| formula | symmetry | functional | theoretical density [g/cc] | cohesive energy of the solid [eV per atom] | electronic DOS g(EF) [per eV per atom] |
|---|---|---|---|---|---|
| rhombohedral Pd2HgSn3 | R3m | r2SCAN | 9.54 | 3.37 | 0.339 |